First-principles data

AgBC4P3N (R3m)
functional: PBEsol
remark: doubtful: the cell and its end members may not have kept one structure
mixing enthalpy with respect to P-43m AgBC4N4 and P-43m AgBC4P4: -24.34 meV/atom